* gas-phase ion-pair formation e⁻ + Zn(OH)(acac) → Zn(acac)⁺ + OH⁻ + e⁻, acac: acetylacetonato: B2GP-PLYP-D3(BJ)//ωB97X-D3(BJ) (remark: not checked against measurements) thermochemical threshold energy at 0 K 9.25 eV